4H-CSi (space group P63mc, No. 186), B-O pair (BSi–OC), ground-state configuration in each charge state / r2SCAN (remark: not checked against measurements) / V_rel (q = +1, E_F = VBM) -6.4 Å3 / relaxation volume in charge state +1 with the Fermi level at the conduction band minimum -6.1 Å3 / sensitivity of the defect formation energy to biaxial tensile strain in the (001) plane, charge state +1, electron chemical potential at the VBM 76 meV/% / dE_f/dε for uniaxial stress ∥ [100] (ε > 0 in tension, q = +1, E_F = E_VBM, min. over orientations) -13 meV/% / strain coefficient of the formation energy (tension positive) for uniaxial loading along [100] with free lateral relaxation, most positive over orientations, charge +1, Fermi level at E_V 117 meV/%
gas-phase dissociative ionization e⁻ + Mg(EtCp) → Mg⁺ + EtCp + 2 e⁻ / PBE0-D3(BJ)//ωB97X-D3(BJ) (remark: not checked against measurements) / thermodynamic threshold (T = 0 K) 9.45 eV
α-cristobalite SiO2 (101) with a trimethylsiloxy grafting density of 2.4 nm⁻² and a surface OH density of 2.4 nm⁻², C atom (in C4H8O; bonded to 3 H and C) of reacted butanal (turned into C5H11O (with CH3 from the slab, on Si)), at a coverage of 0.61/nm² / r²SCAN on r²SCAN+rVV10 geometries (remark: one of several forms of this termination; other products may be lower) / ground-state partial charge on C from Bader analysis 0.00 e / atoms-in-molecules (AIM) charge on C with the core vacancy present and its charge counted -1.08 e / Bader electrons gained by the adsorbate upon core-hole creation (overestimates the charge transfer) 0.12
H-free a-SiO_xC_y with 9 at.% C (cell composition Si42C10O64), reaction Si-C + H2 → Si-H + H-C of one molecule with one Si-C bond, at one 1.98 Å bond picked for a low transition state and for a low product, with the attacked Si bonded to 3 O and 1 C, and the leaving C to 4 Si at angles of 108°, 108° and 120° to the bond, at the transition state / r²SCAN+rVV10 (remark: the glass is a bond-switching model; other bonds change too) / imaginary frequency ω_i of the unstable mode in an otherwise rigid glass 493 cm⁻¹ / distance between the attacked Si and the leaving C 2.85 Å / distance between the attacked Si and the attacking H of the molecule 1.84 Å / r(attacking H···transferred H) 0.82 Å / distance of the transferred hydrogen atom from the leaving carbon atom 1.97 Å
gas-phase dissociative electron attachment e⁻ + Re(OMe) → Re + OCH3⁻ / ωB97M-V//ωB97X-D3(BJ) (remark: not checked against measurements) / thermodynamic threshold (T = 0 K) 1.28 eV
Rh (space group Fm-3m), vacancy of Rh / RPBE (remark: the same calculation in PBEsol missed its lab check) / elastic dipole P, with P_ij = P δ_ij (positive for expansion of the host) -7.3 eV
dissociation of adsorbed SiH2Cl2 into adsorbed SiHCl2 and H on the Ni/Si-terminated NiSi(111) surface / harmonic transition-state theory on RPBE//rev-vdW-DF2 / base-10 logarithm of the per-site reverse rate constant in s⁻¹ at 300 °C and unit coverages -0.6 / log10 of the probability of reaction per surface impingement from the gas at 300 °C -8.6
amorphous InGaZnO4 quenched at 3 K/ps, O atom (bonded to 2 In and 2 Zn; 3.59 Å from the defect) at interstitial H (charge -1; as a hydroxyl; nearest metals Zn at 2.3 Å, Zn at 2.5 Å, In at 2.6 Å, In at 2.6 Å and Ga at 3.0 Å) / HSE06 on r²SCAN geometries (remark: such values missed their lab check; a learned potential made the glass; it may ionize in a larger cell; metals trap two of the electrons, and in HSE06 such forms are almost never as stable as charge +1) / ¹⁷O quadrupolar coupling constant C_Q -3.49 MHz
amorphous Si3N4 with 4.3 NH2 and 4.3 NH per nm², carrying the product of Mo(PhEt)2 → Mo(PhEt)* + PhEt, H2 adsorbed, cell footprint 1.16 nm², gas pressure set to 10 Pa / transition-state theory on r²SCAN+rVV10 (remark: not checked against measurements; one patch of a glass that a learned potential made; the precursor's own reaction is doubtful; the slab has a lower form) / log10(equilibrium coverage) of the molecularly adsorbed species at 250 °C, as a fraction of sites and with reactions neglected -7.8
one B atom on free-standing pristine hexagonal bilayer SiO2, where it lands / rev-vdW-DF2 on r²SCAN+rVV10 geometries / net spin moment 1 μB
a-Ta2O5 with an OH site density of 4.7 sites/nm², MoCl5 adsorbed on a full inhibitor layer of butylphosphonic acid (bound by BuPO3H2 + OH* → PC4H10O3* + H2O; 4.7 per nm²), 1.27 nm² of surface per supercell / rev-vdW-DF2//r²SCAN+rVV10 (remark: not checked against measurements; one patch of a glass that a learned potential made; the slab has a lower form) / molecular ΔE_ads (negative for binding) -0.54 eV
amorphous ternary oxide containing indium and zinc in a mole ratio of 1 to 2, O atom (bonded to 1 In and 3 Zn at 1.98 to 2.15 Å), quenched sample no. 2, free of defects / HSE06 on r²SCAN geometries (remark: such values missed their lab check; a learned potential made the glass) / ¹⁷O quadrupolar coupling constant C_Q 3.20 MHz
a free-standing (110) film of 12 cation layers cut from cubic (Fm-3m) HfO2, bare, held to its symmetry / r²SCAN+rVV10 (remark: not checked against measurements; keeps its phase only while its symmetry is held; the k-mesh can miss a band edge) / E_vac − E_VBM averaged over both surfaces 5.11 eV / electron affinity χ (two-surface average) 1.51 eV / calculated E_g (counting any surface states) 3.60 eV
alpha-Al2O3 (space group R-3c, No. 167), In at an interstitial site (In_i), lowest-energy state along the hop path / r2SCAN (remark: a rival form or path lies close; not checked against measurements) / V_rel (q = +1, E_F = VBM) 28.7 Å3 / relaxation volume in charge state +1 with the Fermi level at the conduction band minimum 36.6 Å3
GaAs:Si (F-43m, N_Si = 6.9×10²⁰ cm⁻³, 3.12% of As sites), periodic charge-neutral doping, pristine r2SCAN lattice constants, SOC not included / LAK on r²SCAN geometries (remark: the same calculation in HSE06 missed its lab check) / calculated band gap change of the undoped host at the same hole concentration in a jellium background 0.000 eV / optical bandgap increase of the undoped host with as many holes in a homogeneous neutralizing background 0.414 eV / optical effective mass of the undoped host with the same number of holes in a jellium background 0.427 mₑ / unscreened plasmon energy of the undoped host at matched hole density in a homogeneous neutralizing background 1.49 eV
wurtzite-type GaN with magnesium substituted on 33.3% and tantalum on 16.7% of the cation sites, zero external stress, single Ga24Mg16Ta8N48 SQS cell, concerted ferroelectric switching via layered hexagonal geometry / PBEsol (remark: not checked against measurements) / polarization reversal barrier 99.3 meV per formula unit / energy difference between the reversed and initial states at fixed dopant positions -8.0 meV per formula unit / spontaneous polarisation along c, taken as half the switched charge 117.5 μC/cm²
(0001)-oriented hexagonal La2O3 with a hydroxylated surface carrying 10.0 OH sites per nm², surface O atom (bonded to H and 2 La, and to Hf of the adsorbate; 0.1 Å above the adsorbate-free surface's top heavy atom) beside the adsorbed product of the step O-H* + Hf(NMe2)4 → O-Hf(NMe2)3* + HNMe2, at a coverage of 0.83/nm² / r²SCAN+rVV10 (remark: one of several forms of this termination; the surface is metastable, as it has a lower form; the product may have lower forms) / O–H bond length 0.96 Å / d_min(O–La) 2.58 Å / longest O–La bond 2.59 Å / interatomic distance of the O-Hf bond (substrate to adsorbate) 2.21 Å
Ag2Si2Sr (space group I4/mmm, No. 139), no grain boundaries, completely diffuse surface scattering, orientation average / RPBE + a Boltzmann size-effect model (remark: not checked against measurements; its bulk resistivity comes from a calculation that missed its lab check) / thin-film resistivity at 295 K and 5 nm thickness 26.7 μΩ·cm / thin-film resistivity at 295 K and 10 nm thickness 19.5 μΩ·cm / thin-film resistivity at 295 K and 20 nm thickness 15.5 μΩ·cm / thin-film resistivity at 295 K and 50 nm thickness 13.1 μΩ·cm
near-interfacial V_O in an amorphous HfO2/InGa3Zn2O8 bilayer, both layers amorphous, layer: amorphous InGa3Zn2O8, distance from interface 2: 0.7 Å, bonded atoms: 1 Ga + 1 Hf + 1 Zn / HSE06 (remark: one site in one model) / net magnetic moment (spin only) in charge state 0 0.00 μB / shortest Ga-Zn internuclear distance across the vacancy with the defect in charge state 0 3.05 Å
HfBr4 adsorbed on Mo(110)-(2×1)-O with 0.5 ML O in threefold hollows, molecular adsorbate, areal density 0.89 nm⁻² / vdW-DF2 (remark: partly dissociated, with a bond stretched by over 18%) / minimum Hf-O distance between adsorbate Hf and surface O 2.09 Å
gaseous PdCl2⁻, doublet, anion of: palladium dichloride / ωB97X-D3(BJ) / vibrational wavenumber in the harmonic approximation (mode 1 out of 4, lowest first) 97 cm⁻¹ / vibrational wavenumber in the harmonic approximation (mode 2 out of 4, lowest first) 98 cm⁻¹ / vibrational wavenumber in the harmonic approximation (mode 3 out of 4, lowest first) 271 cm⁻¹ / vibrational wavenumber in the harmonic approximation (mode 4 out of 4, lowest first) 321 cm⁻¹
gaseous MoOClBr, name: bromochlorooxomolybdenum / PBE0-D3(BJ)//ωB97X-D3(BJ) (remark: the singlet is spin-contaminated, so the true gap is probably about twice this) / E_el(S = 0) − E_el(S = 1) 0.29 eV
fourth transition state in the aqueous cleavage of the Si-N bond of Si(NH2)2-NH in the ring Si(NH2)2NH(SiH2NH)3 (a cluster model of silicon nitride) by HF, 3 further explicit waters, etchant at 1 mol/L, associative path; at this point: Si-N breaks / B3LYP-D4/C-PCM / Si–N(leaving group) distance 2.499 Å / imag. freq. (abs. value) 127 cm⁻¹
methyl-terminated OSG (SiCOH) with Me/Si ≈ 0.67 (Si27C18O45H54 cell), reaction Si-CH3 + CH3OH → Si-OCH3 + CH4 of one molecule with one Si-CH3 bond, one bond chosen as representative, 1.85 Å long, coordination 3 O + 1 C at the attacked Si and 3 H + 1 Si at the leaving C, angles to the bond at that C 111°, 111°, 111° / transition-state theory on r²SCAN+rVV10 (remark: not checked against measurements; the glass is a bond-switching model; no tunnelling or back reaction) / common logarithm of the preexponential factor A in s⁻¹ (T = 900 °C, zero-point contribution included) 13.2
Cl at the coherent interface of Rh(111) with Ru(0001), one solute atom per 0.75 nm², matched at 1:1 surface cells, rotated by 0°, Ru strained by -0.6% and -0.6% / PBEsol (remark: the same calculation in r2SCAN missed its lab check; an idealized interface, with no sites tried inside the Ru; the conductor would break within itself first) / Δ(2γ_int) per solute atom in the Rice-Wang model, solute on the Ru fracture surface (negative = embrittling) -5.08 eV
OZn, vacancy-H pair (V_Zn–H_i), charge 0, spin 1/2, about C1 symmetry, nucleus: O with 4 Zn at 1.95 to 1.99 Å, 3.02 Å from the atom with the most spin / r²SCAN on HSE06 geometries / C_Q(¹⁷O) -0.68 MHz / Voronoi atomic spin population ρ 0.044 electrons
ligand-exchange pathway from MoF6 + AlCl3 to MoClF5 + AlCl2F in the gas phase / transition-state theory with Eckart tunneling on PBE0-D3(BJ)//ωB97X-D3(BJ) (ωB97X-V for some structures) (remark: not checked against measurements; overstated, as the saddle lies below the reactants) / log10(k_∞/cm³ molecule⁻¹ s⁻¹) at 100 °C -14.3 / log10(k_∞/cm³ molecule⁻¹ s⁻¹) at 200 °C -14.3 / log10(k_∞/cm³ molecule⁻¹ s⁻¹) at 300 °C -14.3 / log10(k_∞/cm³ molecule⁻¹ s⁻¹) at 400 °C -14.3
reaction in which H3PO4 cleaves the B–O bond of the borosilicate glass model fragment B(OH)2-OSi(OH)3 in an aqueous medium, explicit solvation by 3 further H2O, 1 mol dm⁻³ etchant, by an associative mechanism / r²SCAN-D4/SMD//B3LYP-D4 (remark: this method missed its lab check) / Gibbs free energy of the reactant complex relative to the separated reactants at 25 °C 7.8 kJ mol⁻¹ / Gibbs free energy of the first transition state (B-O bond formation) relative to the separated reactants at 25 °C 28.2 kJ mol⁻¹ / ΔG(separated reactants → intermediate adduct) at 25 °C 18.1 kJ mol⁻¹ / Gibbs energy of the B–O cleavage/H-transfer transition state TS2 at 25 °C relative to the reactants at infinite separation 40.7 kJ mol⁻¹ / Gibbs energy ΔG of the post-reactive complex relative to the reactants at infinite separation (25 °C) 17.4 kJ mol⁻¹
atomic H adsorbed on hydroxylated monoclinic ZrO2(-111), with 4.5 bridging OH per nm², coverage 0.75 per nm² / r²SCAN+rVV10 (remark: a bond of the surface opens) / surface preparation energy (distortion to the adsorption geometry) 1.39 eV / interaction term of the adsorption energy, with adsorbate and surface in their deformed geometries -2.37 eV / dispersion component of the adsorption energy from the nonlocal correlation functional -0.01 eV / ΔZPE_ads 0.31 eV / largest harmonic wavenumber of the adsorbed species 3527 cm⁻¹
the aqueous oxidation of the Si-H bond of Si(GeH3)2(SiH3)-H (a cluster model of SiGe) by peracetic acid, 3 further explicit waters, etchant at 1 mol/L, one-step oxidation / LC-ωPBE-D3(BJ)/SMD//B3LYP-D4 (remark: this method missed its lab check) / Gibbs free energy of the reactant complex relative to the separated reactants at 25 °C 19.3 kJ mol⁻¹ / Gibbs energy of the transition state relative to the separated reactants (Si-O forms, H-O forms, Si-H breaks, O-O breaks and H transfer, 25 °C) 159.1 kJ/mol / Gibbs energy ΔG of the post-reactive complex relative to the reactants at infinite separation (25 °C) -383.2 kJ mol⁻¹
oxygen-transfer redox reaction MoO3(g) + CO(g) → MoO2(g) + CO2(g) / ωB97M-V//ωB97X-D3(BJ) (remark: this method missed its lab check on activation energies) / enthalpy of activation at 298 K (triplet pathway, from separated reactants) 143.7 kJ mol⁻¹
HfO4Zr (space group Pc, No. 7), interstitial Fe diffusion, an ordered alloy, path: the lowest for long-range travel along one line, charge +3 / HSE06 (remark: a change of spin could lower the barrier; a rival form or path lies close; the supercell may bias an open shell's anisotropy; not checked against measurements) / slope of migration energy vs. tensile biaxial strain in the (001) plane 66 meV/% / strain derivative of the migration barrier for uniaxial stress along [100] (tensile strain positive) 57 meV/%